K1 Mn2 O12 P3 [No. 198]; r2SCAN+U; formation enthalpy: -2.26 eV atom⁻¹
Be4 S5 Zn1 [No. 4]; DFT (r2SCAN); formation enthalpy: -1.16 eV atom⁻¹
Nd2Ni2Al [Immm]; DFT (r2SCAN); formation enthalpy: -0.42 eV atom⁻¹
Li1 Ru1 Sc1 Te1 [No. 216]; DFT (r2SCAN); formation enthalpy: -0.61 eV atom⁻¹
Ti2Au2C [R-3m]; DFT (r2SCAN); formation enthalpy: -0.65 eV atom⁻¹
Ir2 Nb3 Pt6 W1 [No. 25]; DFT (r2SCAN); formation enthalpy: -0.63 eV atom⁻¹
As7 In8 P1 [No. 216]; r2SCAN+rVV10; formation enthalpy: -0.36 eV atom⁻¹
B1 O4 V1 [No. 82]; DFT (PBEsol); formation enthalpy: -2.39 eV atom⁻¹
LaMg4Zn [P-6m2]; revTPSS; formation enthalpy: -0.09 eV atom⁻¹
Bi2 C2 O13 Rb4 Si2 [No. 148]; r2SCAN+rVV10; formation enthalpy: -2.10 eV atom⁻¹
P2 Pr1 U1 [No. 123]; DFT (r2SCAN); formation enthalpy: -1.52 eV atom⁻¹
Cl18 Li4 Na2 Ti3 [No. 148]; r2SCAN+rVV10; formation enthalpy: -1.99 eV atom⁻¹
tetraindium triselenide (In4Se3) [No. 166]; r2SCAN+rVV10; formation enthalpy: -0.49 eV atom⁻¹
strontium metasilicate (SrSiO3) [No. 19]; r2SCAN+rVV10; formation enthalpy: -3.27 eV atom⁻¹ [experiment: SrSiO3 (C2/c): formation enthalpy -1601 kJ/mol, or -3.319 eV/atom (298 K)]
Ta6Au3N2 [C2/m]; DFT (r2SCAN); formation enthalpy: -0.55 eV atom⁻¹
Br7 Ga1 Mg1 Zn1 [No. 9]; hybrid DFT (HSE06); formation enthalpy: -1.17 eV atom⁻¹
B1 In1 Mg15 P32 Sn15 [No. 1]; r2SCANh; formation enthalpy: -0.39 eV atom⁻¹
Th2ScBi2Se [P-3m1]; r2SCAN+rVV10; formation enthalpy: -1.11 eV atom⁻¹
Li3 Se4 V1 [No. 121]; DFT (r2SCAN); formation enthalpy: -1.08 eV atom⁻¹
C19 Sc11 V8 [No. 160]; DFT (r2SCAN); formation enthalpy: -0.47 eV atom⁻¹
Cl2 Nb3 O11 Ta2 [No. 38]; r2SCAN+D4; formation enthalpy: -2.78 eV atom⁻¹
Lu2Si2O7 [P41212]; hybrid DFT (HSE06); formation enthalpy: -3.33 eV atom⁻¹
Cs1 Ga4 Sb2 Sc2 Si10 Zr14 [No. 65]; DFT (r2SCAN); formation enthalpy: -0.90 eV atom⁻¹
Al1 Ga1 La1 O6 Sm1 [No. 7]; DFT (r2SCAN); formation enthalpy: -3.28 eV atom⁻¹
Ba1 P2 Si1 [No. 140]; r2SCAN+rVV10; formation enthalpy: -0.78 eV atom⁻¹
Re16CuB24 [P-3m1]; DFT (r2SCAN); formation enthalpy: -0.24 eV atom⁻¹
TlCoO2(OH)2 [Pc]; r2SCAN+rVV10; formation enthalpy: -1.05 eV atom⁻¹
CsIr6Zn4As2 [P4/mmm]; DFT (r2SCAN); formation enthalpy: -0.26 eV atom⁻¹
Cs1 In1 La4 Te4 [No. 10]; r2SCAN+rVV10; formation enthalpy: -1.53 eV atom⁻¹
KNi4P3 [P4/mmm]; DFT (r2SCAN); formation enthalpy: -0.54 eV atom⁻¹
Al2 Rh3 Ti1 [No. 71]; DFT (r2SCAN); formation enthalpy: -1.09 eV atom⁻¹
Be1 Te2 Zn1 [No. 26]; DFT (r2SCAN); formation enthalpy: -0.50 eV atom⁻¹